Computed values

gaseous Ti(NEt2) (name: (diethylamido)titanium) was studied in PBE0-D3(BJ)//ωB97X-D3(BJ) (remark: the doublet is spin-contaminated, so the true gap may differ much; a ground state's spin is unsure), where its electronic energy difference E(doublet) − E(quartet) equals 0.37 eV.

Within r2SCAN-D4//ωB97X-D3(BJ), gaseous FeBr(CO)2 (name: bromodicarbonyliron) (remark: a ground state's spin is unsure) is found to have an electronic energy difference E(doublet) − E(quartet) of -0.03 eV.